Calculated properties

| Crystal | Symmetry | Theory | Result |
|---|---|---|---|
| Y$_{3}$Ni$_{2}$Rh$_{2}$Si$_{4}$ | Immm, no. 71 | r²SCAN | width of the hyperbolic region 0.00 eV; ⟨ε$_{2}$^inter⟩ (800–2500 nm) 38 |
| CdFeTeO$_{6}$ | P4$_{2}$nm, no. 102 | r2SCAN+U | atomic volume 11.8 A^3/atom |
| Ti3NbN4 | Pm-3m | r²SCAN | G 190 GPa; Young's modulus (Y) 472 GPa; ν 0.24; theoretical density 6.17 g/cm^3; bulk modulus 305 GPa; A$_{U}$ 0.31 |
| CsRhH$_{4}$ | C2/c, no. 15 | r²SCAN | n(Cs 5p) per atom summed over filled states 6.0; occupied Cs 5p band center relative to the valence band maximum -8.90 eV; n(Rh 4d) per atom summed over filled states 8.3; occupied Rh 4d band center relative to the valence band maximum -2.16 eV; n(H 1s) per atom summed over filled states 1.2; occupied H 1s band center relative to the valence band maximum -3.70 eV |
| WGe$_{2}$ | Pnma, no. 62 | r²SCAN | mean W Bader volume 16.1 Å³; mean Ge Bader volume 15.6 Å³ |
| AcGaRuO$_{6}$ | P$\bar{3}$1c, no. 163 | HSE06 | theoretical E$_{g}$^dir 1.55 eV |
| NaLuCu$_{2}$P$_{2}$ | P$\bar{3}$m1, no. 164 | r²SCAN | absorptive part of the interband relative permittivity at 3 eV 7.0; absorptive part of the interband relative permittivity at 5 eV 6.4 |
| Fe$_{2}$RhIr$_{9}$ | P4/mmm, no. 123 | r²SCAN | mean Fe Bader volume 9.0 Å³; mean Rh Bader volume 12.5 Å³; mean Ir Bader volume 15.1 Å³ |